{"compound": "Ag2CdGa2S8Zn3(001) slab", "space_group": "P1", "system": "AgGaS2-terminated, with S beneath, from the bulk band edges", "method": "DFT-r2SCAN", "IP [eV]": 6.1}
{"compound": "MgP2", "space_group": "P43212", "system": "(100) surface, ending in 2 P over Mg", "method": "DFT-r2SCAN", "E_surf [J/m²]": 1.0}
{"compound": "Ca2NF", "space_group": "Fd-3m", "system": "S on F's site", "method": "r²SCAN with HSE06 band edges", "remark": "further charges may be stable", "ZPL (e⁻ capture at q = 0) [eV]": 2.21, "reorganisation energy λ for electron capture by a centre of charge 0 [eV]": 0.60, "mean phonon energy ħω for electron capture at q = 0 [meV]": 52, "lower bound on the electron–phonon coupling strength (Huang–Rhys S) for electron capture at defect charge 0": 11.5, "classical barrier height Eb for radiationless electron capture at defect charge 0 [eV]": 1.08, "peak emission energy Eem for electron capture at charge 0 (if radiative) [eV]": 1.61}
{"compound": "hexagonal boron nitride", "system": "carbon–magnesium complex (CN–MgB)", "method": "PBE0", "remark": "C_N–Mg_B(-1) has rearranged away from the named sites", "(0/-) level relative to the valence band maximum [eV]": 2.63}
{"compound": "La6N3S2Se(001) slab", "space_group": "C2/m", "system": "La-terminated, with N, La and S beneath", "method": "DFT-r2SCAN", "workfunction [eV]": 2.7}
{"compound": "ordered Cd0.875Zn0.125Te", "space_group": "F-43m", "system": "zinc on the cadmium site (ZnCd), Wyckoff position 4a at (0, 0, 0), chemical potentials most favourable to the defect", "method": "r²SCAN+rVV10 with HSE06 band edges", "energy of defect formation with the Fermi level at the gap centre [eV]": -0.02}
{"compound": "CdCe2Pt2(201) slab", "space_group": "P4/mbm", "system": "terminated by a half-occupied layer of Cd, with Ce beneath", "method": "DFT-r2SCAN", "magnetization integrated within the sphere around each topmost Ce atom [μ_B]": 1.06}
{"compound": "plutonium hexaboride (PuB6)", "space_group": "Pm-3m", "system": "(100) facet, terminated by a half-occupied layer of Pu, with B beneath", "method": "DFT-r2SCAN", "out-of-plane displacement of outer plutonium atoms (positive away from the slab centre) [Å]": -0.42}
{"compound": "monoclinic hafnium(IV) oxide", "system": "carbon in an interstitial position (C_i)", "method": "DD-RSH-CAM", "remark": "further charges may be stable", "(4+/2+) level relative to the valence band maximum [eV]": 2.90, "(4+/2+) level's depth below the conduction band minimum [eV]": 3.97, "(2+/+) level relative to the valence band maximum [eV]": 4.30, "(2+/+) level's depth below the conduction band minimum [eV]": 2.57, "(+/0) level relative to the valence band maximum [eV]": 4.42, "(+/0) level's depth below the conduction band minimum [eV]": 2.44}
{"compound": "Ba3S7Sb2", "space_group": "C2/c", "system": "chlorine at the sulfur position (ClS), on the 8f position with (x, y, z) = (0.25, 0.1, 0.63)", "method": "r²SCAN+rVV10 with HSE06 band edges", "remark": "further charges may be stable", "(+/-) level relative to the valence band maximum [eV]": 1.11, "(+/-) level's depth below the conduction band minimum [eV]": 1.68}
{"compound": "sinoite (disilicon dinitride oxide)", "system": "phosphorus–hydrogen complex (P_Si–H_i)", "method": "DFT-HSE06", "remark": "P_Si–H_i(+2) is lower with its parts further apart", "metastable (2+/+) level relative to the valence band maximum [eV]": 3.43, "metastable (2+/+) level's depth below the conduction band minimum [eV]": 3.18}
{"compound": "stannite CdCu2GeTe4", "system": "germanium on the copper site (GeCu), under the most favorable growth conditions for the defect", "method": "r²SCAN+rVV10 with HSE06 band edges", "remark": "further charges may be stable", "energy of defect formation with the Fermi level at the gap centre [eV]": 1.25}
{"compound": "Al3Sr2Zn(010) slab", "space_group": "Cm", "system": "Al3Sr2Zn-terminated, with Al3Sr2Zn beneath", "method": "DFT-r2SCAN", "E_surf [J/m²]": 0.9}
{"compound": "Ba2NH", "space_group": "R-3m", "system": "Y on Ba's site", "method": "r²SCAN with HSE06 band edges", "remark": "further charges may be stable", "(+/0) level's depth below the conduction band minimum [eV]": 0.00}
{"compound": "B4MnPr(110) slab", "space_group": "Pbam", "system": "PrB-terminated, with B beneath", "method": "DFT-r2SCAN", "out-of-plane displacement of outer boron atoms (positive away from the slab centre) [Å]": -0.19, "out-of-plane displacement of outer praseodymium atoms (positive away from the slab centre) [Å]": 0.05}
{"compound": "C40 tantalum disilicide", "system": "single manganese impurity atom", "method": "DFT-r2SCAN", "remark": "it replaces Ta", "solution enthalpy at the solid solubility limit [eV]": 0.92, "solute relaxation volume [Å³ per solute atom]": -4.7, "impurity magnetic moment [μ_B]": 2.6}
{"compound": "AlCu7", "space_group": "Fm-3m", "system": "neutral aluminum vacancy defect (VAl), at the Al-rich extreme", "method": "DFT-r2SCAN", "defect formation energy [eV]": 2.0}
{"compound": "cobalt phosphoselenide (CoPSe)", "space_group": "Pbca", "system": "phosphorus vacancy defect (VP)", "method": "r²SCAN with HSE06 band edges", "number of unpaired spins in charge state +1": 0.00, "number of unpaired spins in charge state 0": 1, "number of unpaired spins in charge state -1": 2}
{"compound": "Mg4Te3Se", "space_group": "P-4m2", "system": "(100) surface, ending in Mg2TeSe over Mg2Te2 and, on the other side, ending in Mg2Te2 over Mg2TeSe", "method": "r²SCAN+rVV10", "mean E_surf [J/m²]": 0.49, "average of the principal surface stresses (mean of both faces, tension positive) [N/m]": 0.2}
{"compound": "SeTe2Zn3", "space_group": "Cc", "system": "tellurium on the zinc site (TeZn), Wyck. 4a, frac. coords. 0.03 0.42 0.02", "method": "DFT-HSE06", "(2+/+) level relative to the valence band maximum [eV]": 0.24, "(2+/+) level's depth below the conduction band minimum [eV]": 1.99, "(+/0) level relative to the valence band maximum [eV]": 0.69, "(+/0) level's depth below the conduction band minimum [eV]": 1.54, "(0/-) level relative to the valence band maximum [eV]": 1.48, "(0/-) level's depth below the conduction band minimum [eV]": 0.74}
{"compound": "CsK2(0001) slab", "space_group": "P63/mmc", "system": "terminated by a half-occupied layer of K, with Cs beneath", "method": "DFT-r2SCAN", "E_surf [J/m²]": 0.1}
{"compound": "ordered Hf0.5Zr0.5O2", "space_group": "Pc", "system": "fluorine–magnesium complex (FO–MgHf), chemically ordered alloy", "method": "DFT-HSE06", "remark": "the host may rearrange around Mg_Hf(0)", "Eb for neutral pair from neutral constituents (energy released on pairing) [eV]": 4.82}
{"compound": "KTP-type RTP", "system": "nitrogen at the oxygen position (NO), Wyck. 4a, frac. coords. 0.11 0.81 0.53", "method": "r²SCAN with HSE06 band edges", "PL band width W(300 K) for electron capture by the 0 state [eV]": 0.80}
{"compound": "BaO10Sc2Si3", "space_group": "P21/m", "system": "barium vacancy defect (VBa)", "method": "r²SCAN with HSE06 band edges", "(-/2-) level relative to the valence band maximum [eV]": 1.99, "(-/2-) level's depth below the conduction band minimum [eV]": 4.85}